We ran HSE06-D3(BJ)//r2SCAN+rVV10 on the reaction Sb(CH3)3(g) → Sb(CH3)2* + CH3* (dissociative adsorption) at the two atoms of one dimer (bare As and bare As) on clean GaAs(001)-β2(2×4) (the dimer is a top one, 2.55 nm² cell) (remark: not checked against measurements; the adsorbed state is at another site) and found that its ΔE$_{ads}$ before reaction (negative if bound) is -1.54 eV.

When an O atom (of a hydroxyl; neighbours In at 2.17 Å (which has 6 O), In at 2.23 Å (6 O); H at 0.986 Å; 0.99 Å from the defect) at interstitial H (charge -1; as a hydroxyl; nearest metals Zn at 2.5 Å, In at 2.6 Å, In at 2.6 Å, Zn at 2.7 Å and In at 2.9 Å) in amorphous In-Zn-O with In:Zn = 2:1 is calculated with r2SCAN meta-GGA (remark: such values missed their lab check; a learned potential made the glass; it may ionize in a larger cell; metals trap two of the electrons, and in HSE06 such forms are almost never as stable as charge +1; includes a lasting rearrangement of the glass), the C_Q(¹⁷O) is -5.02 MHz and the asymmetry parameter of the nuclear quadrupole interaction is 0.67.

We ran ωB97M-V/SMD//B3LYP-D4 on the breaking of the Si-N bond of the SiN_x model cluster Si(NHSiH$_{3}$)$_{3}$-NH$_{2}$ by the H$_{3}$PO$_{4}$/H$_{3}$O⁺ pair in water (associative mechanism, 3 additional explicit waters, preformed etchant complex at 1 mol/L) (remark: this method missed its lab check) and found that its ΔE$_{elec}$ of the product complex vs. separated reactants is -164.1 kJ mol⁻¹.

We ran r2SCAN meta-GGA on an O atom (bonded to 2 In and 1 Ga; 3.14 Å from the defect) at interstitial H (charge -1; as a hydroxyl; nearest metals Ga at 2.6 Å, Ga at 2.6 Å, Ga at 2.8 Å, Ga at 2.8 Å and In at 3.0 Å) in amorphous In-Ga-O with In:Ga = 1:5 (remark: not checked against measurements; a learned potential made the glass; the structure isn't a minimum in HSE06; metals trap two of the electrons, and in HSE06 such forms are almost never as stable as charge +1; includes a lasting rearrangement of the glass; without the cell's charged background, about 0.2 eV higher per unit of positive charge; with the core hole its sign may differ) and found that its O 1s binding energy shift in the initial-state approximation, relative to the O mean in the pristine film is 0.13 eV and its change in the atom's initial-state O 1s binding energy on introducing the defect is 0.13 eV.

When an O atom (bonded to 1 Ga and 2 Zn; to 1 Ga and 3 Zn without the defect; 3.46 Å from the defect) at an O vacancy holding two H (charge 0; as two H on metals; the missing O was bonded to 1 Ga and 3 Zn; nearest metals Zn at 2.0 Å, Ga at 2.2 Å, Zn at 2.3 Å, Zn at 2.3 Å and Ga at 3.3 Å) in amorphous Ga-Zn-O with Ga:Zn = 1:2 is calculated with HSE06 on r2SCAN geometries (remark: such values missed their lab check; a learned potential made the glass), the C_Q(¹⁷O) is -2.73 MHz.

We ran r2SCAN+rVV10//rev-vdW-DF2 on SiH$_{3}$Cl adsorbed on the PF$_{3}$-precovered Si-terminated Mo$_{3}$Si(110) surface (3.7 PF$_{3}$/nm²) (supercell area of 1.35 nm²) (remark: the same calculation in rev-vdW-DF2 missed its lab check on clean surfaces; the layer rearranges into a higher form than its reference, and a lower one may exist) and found that its ΔE$_{ads}$ (negative for stable adsorption) is -1.04 eV and its adsorption energy relative to that on the clean surface (positive = destabilized) is 0.65 eV.

We ran r2SCAN meta-GGA on a Ga atom (bonded to 6 O at 1.91 to 2.15 Å) in amorphous In-Ga-O with In:Ga = 1:2 (defect-free quenched configuration #7) (remark: such values missed their lab check; a learned potential made the glass) and found that its NQCC C_Q for Ga-71 is 19.3 MHz and its asymmetry parameter of the nuclear quadrupole interaction is 0.17.

When fluorinated anatase TiO2(101), with 5.2 terminal F and 5.2 bridging F per nm², after adsorbing 0.9 HF per nm² (1.16 nm² supercell) is calculated with HSE06//r2SCAN+rVV10, the VBM of the upper half of the slab vs. vacuum is -10.44 eV and the conduction band edge of the slab's upper half on the absolute (vacuum) scale is -6.45 eV.

When the point defect Rh$_{i}$ in elemental silicon (charge +1, spin 1, about Td symmetry, nucleus: Si with 4 Si at 2.35 to 2.36 Å, 4.54 Å from the atom with the most spin, mean of 12 alike) is calculated with HSE06 hybrid DFT, the ∫(ρ↑ − ρ↓) dV over the atom's Voronoi cell is 0.021 electrons, the site-projected net spin of s character (PAW sphere) is 0.002 electrons, the net p-electron spin within the atom's projector augmented-wave sphere is 0.009 electrons and the N$_{d}$↑ − N$_{d}$↓ in the atom's PAW sphere is 0.001 electrons.

When a knocked-on phosphorus atom in cubic gallium monophosphide in F$\bar{4}$3m, no. 216 (144-atom simulation box at 0 K, one trajectory at recoil energy 15.7 eV, 4 bonded Ga neighbours, knock-on direction tilted approx. 3° from [110] and 33° from the direction towards one of them, P atom 3.9 Å forward along the recoil axis and 0.2 Å off it) is calculated with HSE06 on r2SCAN geometries (remark: not checked against measurements), the excess potential energy ΔE$_{pot}$ over the pristine lattice at the trajectory's highest-energy snapshot is 13.44 eV.

When Sc_Ta in ε-TaN(10$\bar{1}$1) (N termination, site depth 3.3 Å) is calculated with r2SCAN+rVV10 on rescaled rev-vdW-DF2 geometries (remark: the same calculation in rev-vdW-DF2 missed its lab check on pure metals), the E$_{f}$(Sc_Ta) with respect to solid Sc and Ta is -0.40 eV.

We ran LAK on r2SCAN geometries on an In atom (bonded to 6 O; 3.65 Å from the defect) at an O vacancy holding two H (charge +2; as one H on metal and a hydroxyl; the missing O was bonded to 2 In and 2 Zn; nearest metals Zn at 1.9 Å, In at 2.1 Å, Zn at 2.6 Å, In at 3.0 Å and In at 3.6 Å) in amorphous In-Zn-O with In:Zn = 1:1 (remark: such values missed their lab check, which had only other elements; a learned potential made the glass; the sign means little, as η is near 1) and found that its ¹¹⁵In nuclear quadrupole coupling constant (C_Q) is 132 MHz.

We ran r2SCAN meta-GGA on the 12 Zn atoms in amorphous phase of In-Ga-Zn-O with 2:3:1 cation stoichiometry (defect-free quenched configuration #6) (remark: such values missed their lab check; a learned potential made the glass) and found that its mean abs(C_Q) of Zn-67 over all sites is 23.3 MHz and its average absolute nuclear quadrupole coupling constant (C_Q) of ⁶⁷Zn for the 9 sites with 4-fold oxygen coordination is 21.4 MHz.

When an SnS-type monolayer of Sn$_{2}$SSe (Sn and S above, Sn and Se below) (relaxed from a polar initial structure) is calculated with DFT (PBEsol) (remark: not checked against measurements), the effective charge per metal atom averaged over the polar displacement is 4.9 e.

We ran DD-PBE0 on HSE06 geometries on the (N$_{O}$–Ga$_{Zn}$) defect complex in zinc monoxide (charge +1, spin 1/2, about Cs symmetry, nucleus: O with 1 Ga at 1.88 Å and 3 Zn at 2.02 to 2.04 Å, 3.03 Å from the atom with the most spin) and found that its ¹⁷O Fermi contact term is -1.79 MHz, its ¹⁷O dipolar hyperfine coupling T (A∥ = a$_{iso}$ + 2T) is -2.78 MHz, its eQV_zz/h at the ¹⁷O nucleus is -1.97 MHz and its ∫(ρ↑ − ρ↓) dV over the atom's Voronoi cell is 0.014 electrons.

When the point defect Ag$_{i}$ in monoclinic diarsenic triselenide in C2/m, no. 12 (atoms exchanged with reservoirs of the pure elements) is calculated with r2SCAN+rVV10 with HSE06 band edges (remark: a lower state may be missing; not checked against measurements), the formation energy with the Fermi level at midgap is 0.43 eV and the most stable charge state with the Fermi level at midgap is 1 e.